crystal & space group & system & theory & remark & result \\
\hline
h-BN & P63/mmc & vacancy of N next to interstitial H, at the measured lattice, charge -1, C1 but nearly Cs symmetry, local vibrational mode: the only one, mainly a stretch of B-H & DFT (r2SCAN) & - & ν$_{anh}$(0→1) of the uncoupled mode 2675 1/cm; ν$_{anh}$(0→2) 5259 1/cm; anharmonic fundamental wavenumber with deuterium substituted for hydrogen 1992 1/cm; anharmonicity-corrected H/D isotopic wavenumber ratio 1.343; percentage change in wavenumber from harmonic to anharmonic -3.3 % \\
α-quartz SiO2 & P3221 & C on Si's site next to interstitial H, charge +1, C1 symmetry, local vibrational mode: the highest of 6, mainly a stretch of O-H & DFT (r2SCAN) & - & ν$_{anh}$(0→1) of the uncoupled mode 3512 1/cm; ν$_{anh}$(0→2) 6841 1/cm; anharmonic fundamental wavenumber with deuterium substituted for hydrogen 2593 1/cm; anharmonicity-corrected H/D isotopic wavenumber ratio 1.355; percentage change in wavenumber from harmonic to anharmonic -4.7 % \\
ZnTe (zinc telluride) & F-43m, #216 & nitrogen–hydrogen defect pair (N$_\text{Te}$–H$_\text{i}$), charge 0, C3v symmetry, local vibrational mode: the highest of 5, mainly a stretch of N-H & DFT (r2SCAN) & - & ν$_{anh}$(0→1) of the uncoupled mode 3198 1/cm; ν$_{anh}$(0→2) 6241 1/cm; anharmonic fundamental wavenumber with deuterium substituted for hydrogen 2365 1/cm; anharmonicity-corrected H/D isotopic wavenumber ratio 1.352; percentage change in wavenumber from harmonic to anharmonic -4.4 % \\
monoclinic hafnium(IV) oxide & P2$_1$/c, #14 & nitrogen–hydrogen defect pair (N$_\text{O}$–H$_\text{i}$), charge +2, at a 3-fold site of O, C1 symmetry, local vibrational mode: the highest of 3, mainly a stretch of N-H & DFT (r2SCAN) & - & ν$_{anh}$(0→1) of the uncoupled mode 3252 1/cm; ν$_{anh}$(0→2) 6349 1/cm; anharmonic fundamental wavenumber with deuterium substituted for hydrogen 2406 1/cm; anharmonicity-corrected H/D isotopic wavenumber ratio 1.352; percentage change in wavenumber from harmonic to anharmonic -4.4 % \\
elemental silicon-I & - & vacancy–hydrogen defect pair (Va$_\text{Si}$–H$_\text{i}$), charge -1, C3v symmetry, local vibrational mode: the highest of 2, mainly a stretch of Si-H & DFT (r2SCAN) & the ground state's spin is unsure & ν$_{anh}$(0→1) of the uncoupled mode 2044 1/cm; ν$_{anh}$(0→2) 3978 1/cm; anharmonic fundamental wavenumber with deuterium substituted for hydrogen 1491 1/cm; anharmonicity-corrected H/D isotopic wavenumber ratio 1.371; percentage change in wavenumber from harmonic to anharmonic -4.8 % \\
wurtzite gallium mononitride & P6$_3$mc, #186 & hydrogen interstitial (H$_\text{i}$), charge +1, C3v symmetry, local vibrational mode: the highest of 2, mainly a stretch of N-H & DFT (r2SCAN) & the neighbours' giving way would lower it by roughly 1% & ν$_{anh}$(0→1) of the uncoupled mode 3451 1/cm; ν$_{anh}$(0→2) 6796 1/cm; anharmonic fundamental wavenumber with deuterium substituted for hydrogen 2533 1/cm; anharmonicity-corrected H/D isotopic wavenumber ratio 1.362; percentage change in wavenumber from harmonic to anharmonic -3.3 % \\
hafnon (hafnium(IV) silicate) & - & boron–hydrogen defect pair (B$_\text{Si}$–H$_\text{i}$), charge 0, C1 symmetry, local vibrational mode: the highest of 4, mainly a stretch of O-H & DFT (r2SCAN) & - & ν$_{anh}$(0→1) of the uncoupled mode 3464 1/cm; ν$_{anh}$(0→2) 6736 1/cm; anharmonic fundamental wavenumber with deuterium substituted for hydrogen 2558 1/cm; anharmonicity-corrected H/D isotopic wavenumber ratio 1.354; percentage change in wavenumber from harmonic to anharmonic -5.0 % \\
wurtzite ZnO & P63mc & Li on Zn's site next to interstitial H, charge 0, C3v symmetry, local vibrational mode: the highest of 5, mainly a stretch of O-H & DFT (r2SCAN) & - & ν$_{anh}$(0→1) of the uncoupled mode 3582 1/cm; ν$_{anh}$(0→2) 7008 1/cm; anharmonic fundamental wavenumber with deuterium substituted for hydrogen 2635 1/cm; anharmonicity-corrected H/D isotopic wavenumber ratio 1.359; percentage change in wavenumber from harmonic to anharmonic -4.2 % \\
alpha-Al2O3 & R-3c & N on O's site next to interstitial H, charge +1, C1 symmetry, local vibrational mode: the highest of 2, mainly a stretch of N-H & DFT (r2SCAN) & - & ν$_{anh}$(0→1) of the uncoupled mode 3139 1/cm; ν$_{anh}$(0→2) 6112 1/cm; anharmonic fundamental wavenumber with deuterium substituted for hydrogen 2319 1/cm; anharmonicity-corrected H/D isotopic wavenumber ratio 1.354; percentage change in wavenumber from harmonic to anharmonic -4.9 % \\
wurtzite aluminium nitride & - & hydrogen–nitrogen defect pair (H$_\text{i}$–N$_\text{i}$), charge 0, C1 symmetry, local vibrational mode: the highest of 4, mainly a stretch of N-H & DFT (r2SCAN) & - & ν$_{anh}$(0→1) of the uncoupled mode 3117 1/cm; ν$_{anh}$(0→2) 6058 1/cm; anharmonic fundamental wavenumber with deuterium substituted for hydrogen 2308 1/cm; anharmonicity-corrected H/D isotopic wavenumber ratio 1.350; percentage change in wavenumber from harmonic to anharmonic -5.3 % \\
Si$_2$N$_2$O (disilicon dinitride oxide) & Cmc2$_1$, #36 & hydrogen–hydrogen defect pair (H$_\text{i}$–H$_\text{i}$), charge 0, Cs symmetry, local vibrational mode: the only one, mainly a stretch of H-H & DFT (r2SCAN) & - & ν$_{anh}$(0→1) of the uncoupled mode 4277 1/cm; ν$_{anh}$(0→2) 8342 1/cm; ν$_{anh}$(0→1) with D replacing both H 3070 1/cm; anharmonicity-corrected H/D isotopic wavenumber ratio 1.393; percentage change in wavenumber from harmonic to anharmonic -4.6 % \\
rutile germanium(IV) oxide & P4$_2$/mnm, #136 & gallium–hydrogen defect pair (Ga$_\text{Ge}$–H$_\text{i}$), charge 0, C1 symmetry, local vibrational mode: the highest of 3, mainly a stretch of O-H & DFT (r2SCAN) & the neighbours' giving way would lower it by roughly 3% & ν$_{anh}$(0→1) of the uncoupled mode 3144 1/cm; ν$_{anh}$(0→2) 6022 1/cm; anharmonic fundamental wavenumber with deuterium substituted for hydrogen 2338 1/cm; anharmonicity-corrected H/D isotopic wavenumber ratio 1.345; percentage change in wavenumber from harmonic to anharmonic -7.1 % \\